Calculated properties

SiO2/GaN stack with interfaces on the polar GaN faces, N atom (bonded to 1 Si at 1.85 Å and 3 Ga at 1.94 to 2.00 Å; bonded to the added Si; 1.4 Å into the GaN from the interface at the Ga face (0001) of GaN) at a Ga dangling bond (backed by three N) with Si in place of the Ga (charge 0; 0.6 Å into the GaN from the interface at the Ga face (0001) of GaN) in a stack | PBEsol ΔSCF on HSE06 geometries (remark: atoms' shifts narrowly missed their lab check; one small model of the interface) | E_B(N 1s, with defect) − E_B(N 1s, same atom without defect): 0.13 eV | N 1s core-level shift in the initial-state approximation, with respect to the same atom in the absence of the defect: 0.24 eV | final-state contribution to the N 1s core-level shift relative to the same atom without the defect: -0.11 eV
bare InP (110) substrate, N atom (in C6H18N3Sn; bonded to 2 C and Sn, and to In of the surface; one of 2 alike) of reacted Sn(NMe2)4 (split into C6H18N3Sn (on In) and C2H6N (on P)), 0.68 nm⁻² coverage | HSE06 ΔSCF on r2SCAN+rVV10 geometries (remark: not checked against measurements; other products may be lower) | shift in N 1s binding energy from that of N bonded to 2 C and Sn in tetrakis(dimethylamido)tin(IV) vapour: -0.47 eV
SiO2 on Si3N4, N atom (bonded to 1 H at 1.01 Å and 2 Si at 1.70 Å; 3.1 Å from the defect's centre; 4.2 Å into the amorphous Si3N4 from the interface) at a Si dangling bond (backed by three N) with added Br (charge 0; 2.6 Å into the amorphous Si3N4 from the interface) in a stack | r2SCAN ΔSCF on HSE06 geometries (remark: atoms' shifts narrowly missed their lab check; one small model of the interface) | N 1s XPS peak shift toward higher binding energy from the average position inside the amorphous Si3N4 before the defect is introduced: 0.13 eV
bare In0.5Ga0.5As (110) substrate, N atom (bonded to 2 H and N, and to Ga of the surface) of intact adsorbed N2H4, 0.69 nm⁻² coverage | HSE06 ΔSCF on r2SCAN+rVV10 geometries (remark: not checked against measurements; the alloy is an ordered stand-in) | N 1s binding energy minus that of N bonded to 2 H and N in gaseous N2H4: -0.26 eV
bare β-Si3N4(10-10), N atom (bonded to 2 H and C, and to Si of the surface) of intact adsorbed aniline, coverage 0.76 per nm² | r2SCAN ΔSCF on r2SCAN+rVV10 geometries (remark: not checked against measurements; at best metastable, as a reacted form is lower; a bond of the surface opens) | N 1s core-level shift with respect to N bound to 2 H and C in gaseous aniline: 3.33 eV | initial-state part of the N 1s shift (relative to N bonded to 2 H and C in gaseous aniline): 4.60 eV | final-state (screening) part of the N 1s shift (relative to N bonded to 2 H and C in gaseous aniline): -1.27 eV
clean Ge(100)-p(2×2) surface with asymmetric dimers, N atom (in C2H6N; bonded to 2 C, and to Ge of the surface) of the adsorbed product of the step Ti(NMe2)4 → Ti(NMe2)3* + NMe2*, 0.78 nm⁻² coverage | HSE06 ΔSCF on r2SCAN+rVV10 geometries (remark: not checked against measurements; the product may have lower forms) | N 1s BE shift (ref. N bonded to 2 C and Ti in TDMAT gas): -0.35 eV
pristine Cu(111), N atom (in C8H24N4Ta; bonded to 2 C and Ta; one of 4 alike) of the adsorbed product of the step Ta(NMe2)5 → Ta(NMe2)4* + NMe2*, 1.14 nm⁻² coverage | PBEsol ΔSCF on r2SCAN+rVV10 geometries (remark: not checked against measurements; the product may have lower forms; the hole is probably overscreened in this small cell) | core-level N 1s binding-energy shift (relative to N bonded to 2 C and Ta in gaseous Ta(NMe2)5, a mean over 5 such atoms, after adding the adsorbate-free surface's work function): 0.96 eV
Si3N4/Al0.25Ga0.75N stack with interfaces on the polar Al0.25Ga0.75N faces, N atom (bonded to 2 Si at 1.60 to 1.64 Å with an angle of 131°; 1.8 Å from the defect's centre; 3.7 Å into the amorphous Si3N4 from the interface at the N face (000-1) of Al0.25Ga0.75N) at an N vacancy (charge -1; 2.3 Å into the amorphous Si3N4 from the interface at the N face (000-1) of Al0.25Ga0.75N) in a stack | r2SCAN ΔSCF on HSE06 geometries (remark: atoms' shifts narrowly missed their lab check; one small model of the interface; includes a wider rearrangement of the stack; a bond of the stack has broken; a lower structure may be missing) | E_B(N 1s, with defect) − E_B(N 1s, same atom without defect): -1.40 eV
bare AlN (10-10) substrate, N atom (in H3N2; bonded to H and N, and to Al of the surface) of the adsorbed product of the step N2H4 → NHNH2* + H* (N2H4 dissociates at a bond to H), 1.08 nm⁻² coverage | PBEsol ΔSCF on r2SCAN+rVV10 geometries (remark: not checked against measurements; the product may have lower forms) | N 1s binding energy minus that of N bonded to 2 H and N in gaseous N2H4: -2.32 eV
clean monoclinic HfO2(001) surface, N atom (bonded to 2 C and Hf) of intact adsorbed HfCp(NMe2)3, 0.95 nm⁻² coverage | PBEsol ΔSCF on r2SCAN+rVV10 geometries (remark: not checked against measurements; the surface is metastable, as it has a lower form; partly dissociated, with a bond stretched by over 18%; a bond of the surface opens) | core-level N 1s binding-energy shift relative to N bonded to 2 C and Hf in gaseous HfCp(NMe2)3, a mean over 3 such atoms: -0.24 eV
beta-Ga2O3, N–S complex (N_O–S_O), charge +3, on the O site with 3 Ga at 1.84 to 1.94 Å, atom: N with 1 S at 1.62 Å and 3 Ga at 1.95 to 2.26 Å, part of the defect | HSE06 ΔSCF on r2SCAN geometries (remark: such values missed their lab check) | N 1s core-level binding energy shift relative to substitutional N on the O site in charge state -1: 3.50 eV
gaseous 1,2,4-triazole, N atom (bonded to 2 C), free molecule | all-electron r2SCAN ΔSCF on r2SCAN+rVV10 geometries | XPS chemical shift of N 1s vs. N bonded to 3 H in NH3(g): -0.51 eV